Simulation summary

Q: What does PET-OMat-S+D3(BJ) (machine-learned potential) give for GaIn2Se3 (space group Cm)?
A: The cell volume per atom is 28 Å3/atom.